crystal & symmetry & method & net magnetization [μB/atom] \\
\hline
NaSrSb & F-43m & r²SCAN+rVV10 & 0.0 \\
Al2ZnTe4 & No. 40 & HSE & 0.0 \\
Bi4Sb3Br21 & R3 & r²SCAN+rVV10 & 0.0 \\
MgLi2Cs3PSeS & No. 129 & rev-vdW-DF2 & 0.0 \\